Computed values

DFT (PBEsol) gives Sr2HfTiO6 in P4/mmm (at 6 GPa) a volume per atom of 12 Å^3/atom.

DFT (PBEsol) predicts that ScInYGaN$_{4}$ in No. 10 (-0.8% [100] uniaxial strain) (remark: doubtful: the gap is so narrow that the bands may be inverted) has a conduction-band effective mass of 0.07 m₀.

PBE0 gives La$_{2}$Hf$_{2}$O$_{5}$Se$_{2}$ in No. 139 (at a pressure of 4 GPa) a computed smallest direct gap of 3.374 eV.

DFT (PBE) gives LaCoSb$_{3}$ in No. 12 (remark: doubtful: it includes the strain energy of another functional's geometry) an E$_{form}$ of -0.4 eV per atom.

r2SCAN meta-GGA gives Fe$_{5}$Pt$_{3}$Ni$_{4}$ in No. 6 (under biaxial strain of +2.4% in the (001) plane) a net magnetic moment μ of 1.6 μB per atom.

r2SCAN meta-GGA gives NbCo$_{6}$Ge$_{6}$ in No. 191 (remark: doubtful: it includes the strain energy of another functional's geometry) an E$_{form}$ of -0.1 eV per atom.

DFT-LDA predicts that an atomically thin sheet of CoVS$_{2}$Br$_{2}$ (biaxial in-plane strain ε = +0.75%) has a maximum local spin moment of 1.536 μB, an E$_{strained}$ − E$_{unstrained}$ of 0.880 meV atom⁻¹ and an average in-plane stress (tensile positive) of 0.734 N/m.

TPSS predicts that MnCoOS in No. 8 (+2% [010] uniaxial strain) has a net magnetic moment μ of 0.0 μB per atom.

DFT (PBEsol) predicts that TaTiSi$_{2}$ in No. 65 has a lattice parameter a of 3.539 Å, a b of 4.493 Å, a c-axis lattice parameter of 7.497 Å, a calculated density of 7.941 g/cm³, an avg. NN distance r$_{NN}$ of 2.559 Å and a min. Ti–1NN distance of 2.541 Å.

PW91 predicts that CoCu$_{2}$Al$_{3}$ in No. 42 (at a pressure of 2.5 GPa) has a near-Fermi-level density of states (DOS, window half-width ≈ 0.2 eV) of 0.479 states/eV per atom.

rev-vdW-DF2 predicts that Cd2Sc2InGaO8 in C2/m (-3% biaxial strain in the (010) plane, other dimensions held) (remark: doubtful) has a reciprocal of the direction-averaged inverse hole effective mass of 1.458 m₀.

rev-vdW-DF2 predicts that ordered NbS$_{0.5}$Se$_{0.5}$Te in No. 156 has an E$_{form}$ of -0.7 eV per atom.

revPBE gives ScGaAlN$_{3}$ in No. 107 (under biaxial strain of -2% in the (001) plane) a reciprocal of the direction-averaged inverse hole effective mass of 0.314 m₀, an E$_{strained}$ − E$_{unstrained}$ of 9.930 meV atom⁻¹ and a mean in-plane stress (negative in compression) of -7.791 GPa.

DFT (PBEsol) predicts that AuCuSb in No. 25 (under biaxial strain of -0.5% in the (001) plane) has a first-shell Au bond distance (max.) of 2.956 Å and an out-of-plane strain normal to (001) of 0.689 %.

PET-MAD-S 1.6 (machine-learned potential) predicts that GaAlSb2 in R3m (remark: without LO-TO splitting) has a highest Γ-point phonon frequency of 318 cm^-1.

DFT-LDA predicts that Sn$_{2}$SeH$_{2}$ in No. 12 (remark: doubtful: it includes the strain energy of another functional's geometry) has an E$_{form}$ of 0.0 eV per atom.